Simulation summary

hexagonal Ti4C2SbP (11-20) (space group P-6m2), 6.3 Å film / r²SCAN / theoretical bandgap: 0.00 eV
tetragonal V4N3 (100) (space group I4/mmm), 10.1 Å film / HSE / theoretical bandgap: 0.00 eV